Simulation summary

| Compound | Space group | Functional | Remark | Result | experiment |
|---|---|---|---|---|---|
| MgAg2SiSe2S2 | Pc | HLE16 | doubtful | hole mass (harmonic mean over directions) 1.278 m_e | - |
| Sr4BaTe5 | #139 | mBEEF | - | hole mass (harmonic mean over directions) 0.447 m_e | - |
| SrCdO2 | R-3m | rMGGAC | doubtful | hole mass (harmonic mean over directions) 1.070 m_e | - |
| Mg2Ge2PN3 | C2 | DFT-r2SCAN | - | hole mass (harmonic mean over directions) 1.004 m_e; shear modulus (Hill average) 63.80 GPa; Young's modulus (Hill average) 163.6 GPa; highest zone-centre vibration of the computed cell 685.2 cm⁻¹; energy of mixing from MgGeP2 and MgGeN2 in the I-42d structure 139.8 meV/atom; Poisson's ratio (Hill average) 0.282 | - |
| NaLiBe2As2 | #164 | TASK | - | hole mass (harmonic mean over directions) 0.359 m_e | - |
| Ga2Si4O11 | #2 | DFT (LDA) | doubtful | hole mass (harmonic mean over directions) 5.538 m_e | - |
| MgHg2Be2ZnS6 | #8 | DFT-r2SCAN | - | hole mass (harmonic mean over directions) 0.606 m_e; highest zone-centre vibration of the computed cell 567.7 cm⁻¹; energy of mixing from MgHg2Zn3S6 and MgHg2Be3S6 in the Cm structure 3.000 meV/atom | - |
| Ag2SeI4 | #87 | r²SCAN+D3(BJ)-ATM | doubtful | hole mass (harmonic mean over directions) 1.078 m_e | - |
| CuAu-type InCuS2 | - | DFT-r2SCAN | - | hole mass (harmonic mean over directions) 0.224 m_e | InCuS2 (roquesite, I-42d): hole mass = 1.3 m_e (Hall effect) |
| In2Ga2Te5S | #8 | PBEsol+D3(BJ) | doubtful: the gap is so narrow that the bands may be inverted | hole mass (harmonic mean over directions) 0.525 m_e | - |
| Ba6Se3Te2S | C2/m | DFT-PBEsol | - | hole mass (harmonic mean over directions) 0.444 m_e; shear modulus (Hill average) 21.23 GPa; Young's modulus (Hill average) 53.61 GPa; highest zone-centre vibration of the computed cell 180.3 cm⁻¹; energy of mixing from Ba2SeTe and Ba2SeS in the P4/mmm structure 0.343 meV/atom; Poisson's ratio (Hill average) 0.263 | - |
| AlGa2BSb3As | #6 | DFT-HSE06 | - | hole mass (harmonic mean over directions) 0.152 m_e; energy of mixing from AlB3Sb3As and AlGa3Sb3As in the Pm structure 34.83 meV/atom | - |
| TaNbO2I6 | #8 | HSE06+D3(BJ) | doubtful | hole mass (harmonic mean over directions) 0.770 m_e | - |
| Sc2TaNbO8 | #2 | DFT-PBEsol | - | hole mass (harmonic mean over directions) 2.897 m_e; shear modulus (Hill average) 98.47 GPa; Young's modulus (Hill average) 254.4 GPa; highest zone-centre vibration of the computed cell 836.8 cm⁻¹; Poisson's ratio (Hill average) 0.292; longitudinal speed of sound in a polycrystal 7.615 km/s | - |
| La4Se3SCl4 | #6 | DFT-PBEsol | - | hole mass (harmonic mean over directions) 0.653 m_e; shear modulus (Hill average) 33.41 GPa; Young's modulus (Hill average) 86.73 GPa; highest zone-centre vibration of the computed cell 245.5 cm⁻¹; energy of mixing from LaSeCl and LaSCl in the Pnma structure 3.093 meV/atom; Poisson's ratio (Hill average) 0.298 | - |
| La2Se3S | #44 | DFT-r2SCAN | doubtful | hole mass (harmonic mean over directions) 0.557 m_e | - |